Simulation summary

* monoclinic HfO2(-111) hydroxylated to 2.3 bridged and 2.3 terminal OH groups/nm², surface Hf atom (bonded to 6 O, and to Cl of the adsorbate; 1.5 Å below the adsorbate-free surface's top heavy atom) beside intact adsorbed GeCl4, surface coverage 0.76 nm⁻²: PBEsol ΔSCF on r2SCAN+rVV10 geometries (remark: its lab check passed, but had no case like this; its calibration, in a metal, may not carry over; at best metastable, as a reacted form is lower; less sure for a transition metal in a compound) core-level Hf 4f7/2 binding energy (from the vacuum level of the adsorbate-free surface, calibrated to one measured line) 21.24 eV
* bare Cu(111) slab, Hf atom (bonded to 4 O, and to 2 Cu of the surface) of intact adsorbed Hf(OtBu)4, surface coverage 0.67 nm⁻²: r2SCAN ΔSCF on r2SCAN+rVV10 geometries (remark: its lab check passed, but had no case like this; its calibration, in a metal, may not carry over; less sure for a transition metal in a compound) core-level Hf 4f7/2 binding energy (from the Fermi level, calibrated to one measured line) 15.98 eV